Computed values

Hf<sub>3</sub>SnO<sub>8</sub> (hafnium tin oxide) [I-42m, No. 121] / PET-OMat-S (machine-learned potential) (remark: doubtful: the cell and its end members may not have kept one structure) / ΔE<sub>mix</sub> vs. P42/nmc HfO<sub>2</sub> and P42/nmc SnO<sub>2</sub> -2.721 meV per atom
HfSn<sub>3</sub>O<sub>8</sub> (hafnium tin oxide) [I-42m, No. 121] / optB86b-vdW (remark: doubtful: the cell and its end members may not have kept one structure) / ΔE<sub>mix</sub> vs. P42/nmc HfO<sub>2</sub> and P42/nmc SnO<sub>2</sub> -8.076 meV per atom
HfSnO<sub>4</sub> (hafnium tin oxide) [I4<sub>1</sub>/a, No. 88] / r2SCAN+rVV10 (remark: doubtful: the cell and its end members may not have kept one structure) / ΔE<sub>mix</sub> vs. P42/nmc HfO<sub>2</sub> and P42/nmc SnO<sub>2</sub> -24.75 meV per atom